Calculated properties

Crystal	Case	Theory	Remark	Result
gaseous SnI⁻	triplet, anion of: tin monoiodide	ωB97X-D3(BJ)	-	zero-point energy 0.010 eV; harm. freq. 160 1/cm
gaseous WO(NMe2)2	name: bis(dimethylamido)oxotungsten	ωB97X-D3(BJ)	-	zero-point energy 4.593 eV
gaseous Sn(NHMe)4⁺	doublet, cation of: tetrakis(methylamido)tin	ωB97X-D3(BJ)	-	zero-point energy 5.860 eV
gaseous SiH2(OH2)	name: aquadihydridosilicon	ωB97X-D3(BJ)	-	zero-point energy 1.088 eV; lowest harmonic vibrational wavenumber 169 1/cm; max. harmonic vib. freq. 3911 1/cm
gaseous Te(tBu)⁺	triplet, cation of: (tert-butyl)tellurium	ωB97X-D3(BJ)	-	zero-point energy 3.300 eV
gaseous MoO2Cl2(OH2)	name: aquadichlorodioxomolybdenum	ωB97X-D3(BJ)	-	zero-point energy 0.945 eV; lowest harmonic vibrational wavenumber 63 1/cm; max. harmonic vib. freq. 3920 1/cm
gaseous RuOF3	name: trifluorooxoruthenium	ωB97X-D3(BJ)	-	zero-point energy 0.252 eV; lowest harmonic vibrational wavenumber 96 1/cm; max. harmonic vib. freq. 1100 1/cm
gaseous Hf(MeCp)2(OMe)⁻	singlet, anion of: methoxobis(methylcyclopentadienyl)hafnium	ωB97X-D3(BJ)	more diffuse functions might bind the anion more	zero-point energy 7.145 eV
gaseous TaHCl2	name: dichlorohydridotantalum	ωB97X-D3(BJ)	-	zero-point energy 0.215 eV
gaseous Y(iPr-fmd)2	name: bis(N,N'-diisopropylformamidinato)yttrium	ωB97X-D3(BJ)	-	zero-point energy 11.816 eV
gaseous NH2F	name: fluoroamine	ωB97X-D3(BJ)	-	zero-point energy 0.759 eV
gaseous HfCl2I⁺	singlet, cation of: dichloroiodohafnium	ωB97X-D3(BJ)	-	zero-point energy 0.087 eV
gaseous ZrEtCl2	name: dichloro(ethyl)zirconium	ωB97X-D3(BJ)	-	zero-point energy 1.779 eV
gaseous Nb(NtBu)(OH)2⁻	singlet, anion of: (tert-butylimido)dihydroxoniobium	ωB97X-D3(BJ)	-	zero-point energy 4.100 eV
gaseous ZnEtI⁺	doublet, cation of: ethyliodozinc	ωB97X-D3(BJ)	-	zero-point energy 1.711 eV
gaseous HfCl4(thf)⁻	doublet, anion of: tetrachloro(tetrahydrofuran)hafnium	ωB97X-D3(BJ)	-	zero-point energy 3.367 eV